At the DFT-HSE06 level, the (001) surface of rutile vanadium dioxide [P4<sub>2</sub>/mnm] (5.6 Å film) shows a maximum spin magnetic moment on a single atom of 1.042 μB.
According to PW91, a (001) slab of CoFe<sub>2</sub> (about 12 Å thick ({110} on the underlying cubic axes)) has a density of states within about 0.2 eV of the Fermi energy of 0.794 states/eV per atom, a spin polarization around the Fermi energy of -51.56 % and a maximum spin magnetic moment on a single atom of 2.704 μB.
At the DFT-r2SCAN level, a neutral C vacancy in zinc-blende silicon carbide (32-atom cell, Si-rich) shows a formation energy of 4.7 eV.
At the DFT-PBE level, NbTi<sub>5</sub> [P6/mmm] shows a density of states within about 0.4 eV of the Fermi energy of 1.340 states/eV per atom.
According to DFT-PBE, the (11-20) surface of ordered Ta<sub>0.5</sub>Nb<sub>0.5</sub>C [R-3m] (4.7 Å film) has a computed band gap of 0.0 eV.
At the PET-OMAD-S (machine-learned potential) level, the (11-20) surface of hexagonal-diamond germanium [P6<sub>3</sub>/mmc] (4.1 Å film, hydrogen-capped) shows a surface energy γ relative to the bulk crystal and gas-phase H<sub>2</sub> of 0.316 J m-2.
At the DFT-PBE level, the (11-20) surface of theta-tantalum mononitride (7.3 Å film) shows a surface energy σ of 3.2 J m-2.
At the DFT-PBE level, hexagonal diamond tin [P6<sub>3</sub>/mmc] (remark: doubtful) shows a density of states within about 0.2 eV of the Fermi energy of 0.054 states/eV per atom.